[r2SCAN] Zn5OS4 (I-4): cell volume per atom = 17.7 Å^3/atom
[HSE06] CsRbInGaO4 (I-4, #82): heat of formation = -1.66 eV/atom
[r2SCAN] Ca3SbN (P63/mmc): calculated bandgap = 1.00 eV
[r²SCANh] NaAcMg4Zn12N12 (P1, #1): density ρ = 5.95 g/cc, energy relative to the most stable decomposition products = 56 meV/atom